Calculated properties

| compound | space group | method | formation energy [eV/atom] |
|---|---|---|---|
| Rb₂(NO₃)Cl | R3m, no. 160 | PBEsol | -1.31 |
| TlGaNH | P3m1, no. 156 | HSE06+D3 | -0.12 |
| I-Cu₂WSe₄ | - | HSE06+D3 | -0.27 |
| Ni₃ZnC | Pm3̄m, no. 221 | r2SCAN | -0.05 |